Q: What does PBEsol give for AlInSc2N4 in I-4m2 (+0.8% biaxial strain parallel to (100))?
A: The calculated E_g is 1.35 eV.

Task: estimate the RPBE result for MoSiC2 in P3m1 (at 16 GPa).
Answer: calculated E_g 0.00 eV